Calculated properties

B<sub>3</sub>N<sub>2</sub>As (I-4m2)
functional: r²SCAN+rVV10
calculated band gap: 1.13 eV

Ni2In-type MnPtGa
functional: r²SCAN+rVV10
formation energy: -0.67 eV per atom